DFT results

Within PBEsol on HSE06 geometries, a S-for-O substitution adjacent to a N-for-O substitution (SO–NO) in α-quartz silica (charge 0, spin 1/2, about C1 symmetry, nucleus: O with 2 Si at 1.61 to 1.62 Å, 2.62 Å from the atom with the most spin) is found to have a ¹⁷O Fermi contact term of -1.46 MHz, an axial component of the ¹⁷O hyperfine tensor, (A∥ − A_iso)/2 of -7.87 MHz, a ¹⁷O nuclear quadrupole coupling e²Qq/h of -4.73 MHz and a spin-up minus spin-down electron count in the atom's Voronoi cell of 0.045 electrons.
Within r2SCAN+rVV10//rev-vdW-DF2, the reaction AlCpI* → Al(Cp)* + I* on Al-terminated D023-ZrAl3(110) (remark: this method puts whole depositions too far uphill) is found to have a ΔE_rxn (species adsorbed separately) of -0.22 eV.
Within PBEsol on HSE06 geometries, Si on Hf's site next to Si on Hf's site in HfSiO4 (space group I41/amd) (charge +2, spin 1, about C1 symmetry, nucleus: Si with 4 O at 1.60 to 1.70 Å, 1.7 Å from the atom with the most spin) (remark: the isotropic part lacks core polarization) is found to have a ²⁹Si a_iso of 14.9 MHz and a b(²⁹Si) (A∥ = a + 2b) of -0.32 MHz.
Within ωB97X-D3(BJ), YCl3 + SiF2 → Y(SiClF2)Cl2 (insertion, gas phase) (remark: the bond is only partly broken in the product) is found to have a S(products) − S(reactants) at 298 K and 1 bar of -154.7 J/(mol K) and a zero-point vibrational energy contribution to the heat of reaction of 5.8 kJ/mol.
Within r2SCAN, Mn diffusion along the Σ7 (21-30)[0001] symmetric tilt grain boundary in hcp Ru (remark: this method missed its lab check) is found to have an activation energy for migration of the Mn–vacancy pair on Ru sites along [0001] of 1.58 eV, an activation energy for migration of the Mn–vacancy pair on Ru sites along [4-510] of 2.28 eV and a Mn interstitial/interstitialcy migration energy, [0001] direction of 1.18 eV.
A W-for-Hf substitution adjacent to an Al-for-Hf substitution (WHf–AlHf) in monoclinic hafnia (charge -1, spin 1, about C1 symmetry) was studied in HSE06, where its integrated spin density summed over all Al sites equals 0.01 electrons, its integrated spin density summed over all Hf sites equals 0.05 electrons, its integrated spin density summed over all O sites equals 0.42 electrons and its integrated spin density summed over all W sites equals 1.52 electrons.
Within HSE06 ΔSCF on r2SCAN+rVV10 geometries, a C atom (bonded to N and 2 C; one of 2 alike) of intact adsorbed benzotriazole on clean Ge(100)-p(2×2) with buckled dimers (coverage 0.78 per nm²) (remark: its lab check passed, but had no case like this; less sure, as electrons probably drifted into a level that the hole pulls down) is found to have an EB(C 1s) (adsorbate-free surface E_vac = 0, calibrated to one experimental line) of 291.41 eV.
Within r2SCAN+rVV10, TaCl5 adsorbed on W(110), with half a layer of O in threefold hollows (2×1) (coverage 0.88 per nm², intact) (remark: not checked against measurements; at best metastable, as a reacted form is lower in r2SCAN+rVV10) is found to have an electronic adsorption energy ΔE_ads, exothermic negative of -1.74 eV.
A S-for-As substitution adjacent to antisite Ga on the As sublattice (SAs–GaAs) in gallium arsenide (GaAs) (charge -1, Cs symmetry) was studied in RPBE at r2SCAN's lattice, where its ⟨d(S–Ga)⟩ (defect S, 3 neighbors, 64-site cell, 1 k-point) equals 2.455 Å.
Within r2SCAN+rVV10 on r2SCAN geometries, interstitial Ge in amorphous Zr2Al2O7 (mean over cells' lowest sites) (remark: not checked against measurements; a learned potential made the glass) is found to have a trap level Et − Ev (4+/2+) of 2.01 eV and a trap level Et − Ev (2+/0) of 3.08 eV.
Within r2SCAN-D4//ωB97X-D3(BJ), SiCl(CH3)3 + GeH4 → SiHCl(CH3)2 + GeH3CH3 (gas-phase ligand exchange) (remark: not checked against measurements) is found to have a molar reaction enthalpy ΔrH at T = 298 K of 26.6 kJ/mol.
A Zn atom (bonded to 4 O; 3.76 Å from the defect) at an O vacancy holding one H (charge +1; as H on metal; the missing O was bonded to 2 In and 2 Zn; nearest metals Zn at 1.9 Å, In at 2.2 Å, In at 2.4 Å, Zn at 2.7 Å and Zn at 3.6 Å) in amorphous indium-zinc oxide (1:5 In:Zn) was studied in HSE06 on r2SCAN geometries (remark: such values missed their lab check; a learned potential made the glass), where its C_Q(⁶⁷Zn) equals 14.3 MHz.